Simulation summary

Calculations on a short-circuited TiN(111)/Hf₀.₅Zr₀.₅O₂(001)/TiN(111) capacitor with a polar Pca2_1 film and Ti-terminated electrodes (6-cation-layer ordered-alloy film, NaCl-type TiN coherently strained to it, single domain, atomically abrupt interfaces, cubic fluorite as the polarization reference) with r2SCAN+rVV10 (remark: this method missed its lab check; the film is so thin that its interfaces distort its middle; includes any change in the interface's bonding) yield a ferroelectric modulation of the electron barrier height (polarisation away from minus towards the electrode) of 0.35 eV, a change in electron Schottky barrier height on polarization reversal, scaled to a thick film (P away from minus toward the electrode) of 0.44 eV and an effective interfacial screening length of 0.036 Å.